DFT results

SiCl4 adsorbed on a bare GaN(10-10) slab, intact molecule, surface coverage 1.01 nm^-2; ωB97M-V//r2SCAN+rVV10 (remark: not checked against measurements; at best metastable, as a reacted form is lower in r2SCAN+rVV10); electronic adsorption energy ΔE_ads, exothermic negative: -0.71 eV
CH3CH(CH2)OH(ads) on Ni(111); rev-vdW-DF2; smallest bond length between C of the adsorbate and Ni of the surface: 1.96 angstrom; smallest bond length between O of the adsorbate and Ni of the surface: 2.05 angstrom; d_max(C-C) within the adsorbate: 1.52 angstrom; d(C–O) in the adsorbate: 1.47 angstrom
cubic Pt (Fm-3m), isolated [100] wire in vacuum, 1.48 nm in diameter,, 45 atoms/cell, 300 K, I ∥ wire axis; RPBE on rescaled PBEsol geometries (remark: not checked against measurements; the k-mesh may miscount a channel); ballistic conductance: 21.9 G₀; ballistic conductance per unit area: 0.948 ×10¹⁵ S/m²; ballistic conductance per area normalized to the bulk value: 0.461; ratio of electrical conductivity to that of the bulk for a common constant relaxation time: 0.198
hydroxylated monoclinic HfO2(-111) slab carrying 2.3 bridging and 2.3 terminal OH groups per square nanometer, band of the bend of OH bonded to two Hf (mixed with the torsion of OH bonded to Hf; the 4th highest in wavenumber of 5 such; one mode per cell) at the reacting site after the step O-H* + HfI4 → O-HfI3* + HI, slab model with a cell area of 1.3 nm²; r2SCAN+rVV10 (remark: such values missed their lab check in r2SCAN+rVV10; the product may have lower forms); harmonic frequency ω: 626 1/cm; harmonic frequency with H replaced by D: 473 1/cm
amorphous Si2N2O with NH2, OH and NH surface densities of 1.7, 3.4 and 3.4 nm⁻², respectively, etch step (*NH)2(*O)Si(OH) + HF(g) → (*NH)2(*O)SiF + H2O(g) (HF replacing OH), Si center, neighbors before reaction O (1.62 Å), O (1.66 Å), N (1.70 Å) and N (1.73 Å), scission of the 1.62 Å bond, 1.18 nm² cell; r2SCAN+rVV10 (remark: not checked against measurements; one patch of a glass that a learned potential made; one site of one small amorphous model; the surface is metastable, as it has a lower form); E_ads of the reactant (negative if bound): -0.67 eV
amorphous oxide of Ga and Zn in the atomic ratio 1:2, O atom (neighbours Ga at 1.93 Å (which has 4 O), Ga at 1.97 Å (4 O), Zn at 2.05 Å (4 O), Ga at 2.08 Å (4 O); 2.69 Å from the defect) at an O vacancy (charge +2; the missing O was bonded to 2 Ga and 2 Zn; nearest metals Ga at 2.1 Å, Zn at 2.4 Å, Zn at 2.8 Å, Ga at 3.0 Å and Zn at 3.4 Å); r²SCAN (remark: not checked against measurements; a learned potential made the glass; includes a lasting rearrangement of the glass; without the cell's charged background, about 0.2 eV higher per unit of positive charge; with the core hole its sign may differ); O 1s binding energy shift in the initial-state approximation, relative to the O mean in the pristine film: 1.26 eV; initial-state ΔBE(O 1s) vs. the same atom without the defect: 0.87 eV
gas-phase ligand exchange Ru(CH3)Cp(CO)2 + SiH2Cl2 → RuCpCl(CO)2 + SiH2ClCH3; transition-state theory with Eckart tunneling on PW6B95-D3(BJ)//ωB97X-D3(BJ) (remark: not checked against measurements; part of the path wasn't followed, so the barrier may be higher); log10 rate constant (cm3 molecule-1 s-1, 100 °C, high-P limit): -32.5; log10 rate constant (cm3 molecule-1 s-1, 200 °C, high-P limit): -28.8; log10 rate constant (cm3 molecule-1 s-1, 300 °C, high-P limit): -26.4; log10 rate constant (cm3 molecule-1 s-1, 400 °C, high-P limit): -24.6
bixbyite In2O3, Ru_In center, charge +2, spin 3/2, on the In site with 6 O at a mean 2.18 Å, about S6 symmetry, nucleus: In with 6 O at 2.17 to 2.23 Å, 5.08 Å from the atom with the most spin, mean of 6 alike; PBEsol on HSE06 geometries (remark: the isotropic part lacks core polarization); A_iso(¹¹⁵In): -2.26 MHz; axial hyperfine parameter b for indium-115 (with A∥ = a + 2b): 0.09 MHz
gas-phase reaction Mo(NEt2)5 → Mo(NEt2)4 + NEt2; a collision-limit estimate on ωB97M-V//PBE0-D3(BJ) (remark: not checked against measurements; at the collision or kT/h limit); upper-bound log10 k(p→∞) at 200 °C, with k in s⁻¹: 13.0; upper-bound log10 k(p→∞) at 300 °C, with k in s⁻¹: 13.1; upper-bound log10 k(p→∞) at 400 °C, with k in s⁻¹: 13.1
amorphous InGaZnO4 with 6.9×10¹⁴ OH/cm², reaction O-AlCl2* + H2O → O-AlCl(OH)* + HCl (co-reactant's ligand exchange; following O-H* + AlCl3 → O-AlCl2* + HCl; the grafted Al is bonded to one O and one OH of the surface), 1.16 nm² simulation cell; rev-vdW-DF2//r2SCAN+rVV10 (remark: not checked against measurements; one patch of a glass that a learned potential made); reactant adsorption energy (negative if bound): -0.81 eV; energy of the separated products relative to the separated reactants: 0.36 eV; best-site reaction energy including product desorption, from separated reactants to separated products (best of the sites found): 0.25 eV; E_rxn with the gaseous product still adsorbed, relative to the separated reactants: -0.10 eV; E_des (product): 0.46 eV
the reaction Ta(N(CH3)2)(NH2)* → Ta(NH2)* + N(CH3)2* on N-terminated ε-TaN(10-11); rev-vdW-DF2 (remark: this method missed its lab check); forward activation barrier from the adsorbed reactant: 1.07 eV
W on S's site in free-standing monolayer 2H-WS2; dielectric-dependent range-separated hybrid r2SCAN; thermodynamically stable charge state with the Fermi level at mid-gap: 0.00 e; highest stable charge state: 1 e; q_min (stable charge states): -1 e
In-Ga-Zn oxide (amorphous, 1:1:2 metal atomic ratio), In atom (bonded to 5 O at 2.06 to 2.27 Å), pristine, quenched model 2; LAK on r2SCAN geometries (remark: such values missed their lab check, which had only other elements; a learned potential made the glass); indium-115 quadrupolar coupling C_Q: -148 MHz
*CH3CHCHC(CH3)O → *CH3CCHC(CH3)O + *H on RuAl(100) (Al-terminated); harmonic transition-state theory on RPBE//rev-vdW-DF2; log10(k1/s⁻¹), forward step, T = 200 °C: 1.8; log10(k1/s⁻¹), forward step, T = 300 °C: 3.9; log10(k1/s⁻¹), forward step, T = 400 °C: 5.4; common logarithm of the rate constant of the back reaction in s⁻¹ per site, at 300 °C and unit coverages: 10.6; log10 of the reactive uptake coefficient per gas-surface collision at T = 300 °C: -1.4
cubic NaCl-structured Al0.67Sc0.33N with anion-site O (12.5% of anion sites) compensated by cation-site vacancies (4.17% of cation sites), σ = 0, single SQS configuration, Al30Sc16N42O6; r2SCAN+rVV10 (remark: not checked against measurements); unit-cell dimension a: 4.210 angstrom
In-Ga-Zn oxide (amorphous, 3:1:1 metal atomic ratio), O atom (neighbours In at 2.01 Å (which has 5 O), In at 2.08 Å (6 O), In at 2.16 Å (5 O); 2.69 Å from the defect) at an O vacancy (charge +2; the missing O was bonded to 2 In and 2 Zn; nearest metals Zn at 2.2 Å, In at 2.4 Å, In at 2.5 Å, Zn at 2.7 Å and Ga at 3.4 Å); r²SCAN (remark: such values missed their lab check; a learned potential made the glass); nuclear quadrupole coupling constant C_Q of ¹⁷O: 4.82 MHz; electric field gradient asymmetry parameter: 0.51
Ge-Sn bond breaking by HF(aq) in GeSn modeled as a GeH3-SnH3 cluster, 1 M etchant, +3 explicit H2O, direct reaction, no adduct formed; ωB97M-V/SMD//B3LYP-D4 (remark: this method missed its lab check); ΔE‡_elec(gas) contribution to ΔG‡ (25 °C): 121.0 kJ mol⁻¹; implicit solvation contribution to the free energy barrier at 25 °C: -14.2 kJ mol⁻¹; ΔZPE‡ at 25 °C: -7.7 kJ mol⁻¹; thermal enthalpy term ΔH‡_therm of the Gibbs energy of activation at 25 °C: 2.2 kJ mol⁻¹; entropic component of the activation free energy (−TΔS, 25 °C): 42.1 kJ mol⁻¹
the gas-phase dissociative ionization e⁻ + Co(O2CH)2 → Co(O2CH) + O2CH⁺ (rearranged) + 2 e⁻; ωB97M-V//ωB97X-D3(BJ) (remark: not checked against measurements); minimum energy thermochemically required for the reaction at 0 K: 12.30 eV
C2H6* dissociation to 2 CH3* on the Co/Si termination of CoSi(100); rev-vdW-DF2 (remark: not checked against measurements); reaction energy relative to isolated adsorbed species, without coadsorbate interactions: -0.02 eV
gas-phase reaction AlH2I → AlHI + H; r2SCAN+rVV10//PBE0-D3(BJ) (remark: not checked against measurements); reaction enthalpy ΔrH at T = 298 K: 326.1 kJ mol⁻¹
bulk SnO2 (P42/mnm) in which Ce substitutes for 4.17 mol% of the Sn (dopant density 1.1×10²¹ cm⁻³), neutral dopants on a regular lattice, r2SCAN cell of the dopant-free crystal, SOC off; LAK on r2SCAN geometries (remark: not checked against measurements); mean energy of the lowest Ce f level in the conduction band (above the valence band edge): 2.46 eV; bottom of the lowest Ce f level in the conduction band (above the valence band edge): 2.46 eV; top of the lowest Ce f level in the conduction band (above the valence band edge): 2.46 eV; filling of the lowest Ce f level in the conduction band: 0.0 %; share on Ce of the lowest Ce f level in the conduction band: 100 %
organosilicate glass (SiCOH) with two methyl groups to three Si (modelled as Si27C18O45H54), reaction Si-O + HBr → Si-Br + H-O of one molecule with one Si-O bond, at one 1.65 Å bond picked for a low transition state, with the attacked Si bonded to 3 O and 1 C, and the leaving O to 2 Si at an angle of 127° to the bond, at the transition state; r2SCAN+rVV10 (remark: the glass is a bond-switching model); Bader effective charge of the Si being attacked: 2.99 e; AIM charge on the departing oxygen atom: -1.52 e; AIM charge on the bromine atom from the reactant molecule: -0.66 e; q_Bader(transferred H): 0.65 e
CH3CH2CH2CH* → CH3CH2CH2C* + H* on Ru(10-11); RPBE//rev-vdW-DF2; forward activation barrier from the adsorbed reactant: 0.36 eV
2H-WS2 (P63/mmc) with a substitutional N_S density of 7.7×10²⁰ cm⁻³ (2.08% of the S sublattice), bulk layered material, ordered neutral dopants, lattice constants fixed at pristine r2SCAN+rVV10 values, SOC neglected; LAK on r2SCAN+rVV10 geometries (remark: not checked against measurements); spectral weight of the unfolded band at the Fermi surface: 60 %; N-derived fraction of the band at the Fermi level EF: 9.8 %; projection of the pristine host band onto the atom the dopant replaces, at the Fermi surface: 0.7 %